| crystal | symmetry | system | theory | remark | ¹¹B Fermi contact term A_iso [MHz] | axial part b of the boron-11 hyperfine tensor (where A∥ = a + 2b) [MHz] |
|---|---|---|---|---|---|---|
| BN | F-43m | Cr on B's site, charge -2, spin 5/2, about Td symmetry, nucleus: B with 4 N at 1.55 to 1.57 Å, 4.41 Å from the atom with the most spin, mean of 12 alike | r2SCAN on HSE06 geometries | in a test radical the isotropic part was over 25% off the all-electron value | 0.34 | 0.23 |